First-principles data

Crystal	Space group	System	Method	Result
Sr3LaTa3O12	R3m	-	r2SCAN meta-GGA	nearest neighbours (Ta–O) 1.88 Å; nearest neighbours (La–O) 2.43 Å; nearest neighbours (Sr–O) 2.58 Å
Rb2PbBr3Cl	Immm	-	r2SCAN+rVV10	volume 40.0 Å³/atom
Mg(NO3)2·6H2O	P21/c	-	r2SCAN+rVV10	nearest neighbours (H–O) 0.97 Å; nearest neighbours (N–O) 1.25 Å; nearest neighbours (Mg–O) 2.05 Å
MgPdAuSn	F-43m	gold-197 Mössbauer spectra	r2SCAN meta-GGA	quadrupole splitting (Au) 0.00 mm/s